Computed values

At the r²SCAN level, BaSr2As2 in P-3m1 (remark: doubtful: the cell and its end members may not have kept one structure) shows a mixing energy relative to Sr$_3$As$_2$ and Ba$_3$As$_2$ in the P-3m1 structure of -31.07 meV/atom.